| Crystal | System | Method | Remark | E$_{ad}$ (negative values indicate attraction to the surface) [eV] |
|---|---|---|---|---|
| NH$_3$ adsorbed on the bare (0001) facet of Re | coverage 0.95 × 10¹⁴ cm⁻², molecular state | r2SCAN+rVV10 | this method missed its lab check | -1.23 |